Computed values

Q: What does vdW-DF-cx give for Sr2TeSe2 [I4/mmm]?
A: The volume is 30.1 Å³/atom.

Q: What does HISS give for Ni5Al3 [P3m1] (remark: doubtful: the cell isn't fully relaxed)?
A: The volume is 12.4 Å³/atom.

Task: estimate the optB86b-vdW result for Y3Pd2In3 [P-62m] (-0.8% biaxial strain in the (0001) plane).
Answer: density of states within about 0.2 eV of the Fermi level 0.627 states/eV per atom

Task: estimate the rev-vdW-DF2 result for MnTe3 [P21/m].
Answer: volume 25.9 Å³/atom

Q: What does PBEsol+U give for In2Ti2O7 [C2/m]?
A: The volume is 14.0 Å³/atom.

Q: What does MS0 give for BaRhSbO6 [P-31c] (on the lattice of BaRhBiO6)?
A: The net magnetic moment is 0.22 μB/atom.

Q: What does HSE give for PbTi2SiO6 [Fm-3m] (at 8 gigapascals)?
A: The calculated band gap is 2.60 eV.

Q: What does GGA-PBEsol give for ZnPb2S2Se [C2] (remark: without LO-TO splitting)?
A: The highest zone-center phonon frequency is 269 cm-1.

Q: What does rMS-RPBEl give for Mn2RuAuSb2 [P-4m2] (ε_[110] = +1%, uniaxial)?
A: The volume is 20.1 Å³/atom.

Q: What does EAM (force field) give for Pt5Ni4 [C2/m]?
A: The bulk modulus is 222 GPa.

Task: estimate the HSE result for Ba6MgCu [I4/mmm].
Answer: volume 52.2 Å³/atom

Task: estimate the revTPSS result for Mg2Al [Pnma].
Answer: density of states within about 0.4 eV of the Fermi level 0.391 states/eV per atom and energy relative to the C2/c structure 12.65 meV/atom